First-principles data

1. TiTa2 (P63/mmc): PET-OMat-S (machine-learned potential) cell volume per atom 18.9 A^3/atom
2. Pt2NiZn (Pmmm), opposite spins on successive (001) layers: DFT (PBEsol) cell volume per atom 13.4 A^3/atom
3. BaTiSe3 (P63/mmc), uniaxially strained by -2% along [0001]: DFT (PBEsol) cell volume per atom 24.4 A^3/atom
4. SnGe3Si10 (R3m), ε_biax = +1% in the (0001) plane: DFT (PBEsol) cell volume per atom 21.7 A^3/atom
5. Fe3MnNi12 (P4/mmm): hybrid DFT (HSE06) cell volume per atom 11.3 A^3/atom
6. Mn2RuZnC (P4/mmm): DFT (PBEsol) (remark: not the ground state) cell volume per atom 11.4 A^3/atom
7. LuLiSn2 (P4/nmm): DFT (r2SCAN) cell volume per atom 22.7 A^3/atom
8. Ba5Mg (Cmmm): HISS cell volume per atom 58.1 A^3/atom